Simulation summary

We ran MACE-MPA-0+D3(BJ) (machine-learned potential) on Sn3Se4S2 in Cm, no. 8 and found that its ΔEf is -0.5 eV per atom.
We ran DFT-LDA on a sheet of Hf2ZrTiSe8 in C2/m (1 layer) (remark: doubtful: it includes the strain energy of another functional's geometry) and found that its ΔEf is -1.2 eV per atom.
When intermetallic LiNbIrAl in F-43m, no. 216 is calculated with rev-vdW-DF2 (remark: doubtful: it includes the strain energy of another functional's geometry), the ΔEf is -0.7 eV per atom.
We ran TM on ordered Ta0.5Nb0.5As0.25P1.75 in P1, no. 1 (remark: doubtful: it includes the strain energy of another functional's geometry) and found that its ΔEf is -0.7 eV per atom.
When Sr6Te4SSe in C2/m, no. 12 is calculated with DFT (PBEsol), the ΔEf is -1.8 eV per atom.
We ran DFT (PBEsol) on Ag4Sb3AsSe4 in Pm and found that its ΔEf is 0.0 eV per atom.
When SrAg2SbAs in P4/nmm, no. 129 is calculated with DFT-LDA (remark: doubtful: it includes the strain energy of another functional's geometry), the ΔEf is -0.4 eV per atom.
When intermetallic Ca2Cu2Ga in Immm, no. 71 is calculated with HSE06 hybrid DFT (remark: doubtful: it includes the strain energy of another functional's geometry), the ΔEf is -0.3 eV per atom.
We ran DFT-LDA on intermetallic Ca2Ir2Ni in Immm, no. 71 (remark: doubtful: it includes the strain energy of another functional's geometry) and found that its ΔEf is -0.3 eV per atom.
We ran r2SCAN meta-GGA on intermetallic CuPt7Au in Imm2, no. 44 and found that its ΔEf is 0.0 eV per atom.
When intermetallic Nb2In5 in P4/mbm, no. 127 is calculated with DFT (PBEsol), the ΔEf is -0.1 eV per atom.
We ran DFT-LDA on a sheet of niobium molybdenum sulfide (NbMoS4) in Cm, no. 8 (1 layer thick) and found that its ΔEf is -1.1 eV per atom.
When Cs2IrCl4Br2 in I4/mmm, no. 139 is calculated with MACE-MPA-0 (machine-learned potential), the ΔEf is -1.3 eV per atom.
We ran r2SCAN+D3(BJ) on HfSHBr in R3m, no. 160 and found that its ΔEf is -1.5 eV per atom.
Experiment gives AgSbS2 (phase not stated) a formation enthalpy of -103 kJ/mol (298 K, EMF). When AgSbS2 in P4mm is calculated with WC (remark: doubtful: it includes the strain energy of another functional's geometry), the ΔEf is -0.2 eV per atom.
We ran SOGGA11 on hafnium titanium zinc nitride (HfTiZnN) in Cmcm, no. 63 and found that its ΔEf is -1.1 eV per atom.